Simulation summary

crystal; symmetry; functional; result
In4Bi3PS4; Cm; DFT (PBEsol); calculated band gap 0.00 eV
NdBiSbO4Br; I4/mmm; MACE-MPA-0 (machine-learned potential); "elastic constant C44 10.86 GPa; νH 0.336"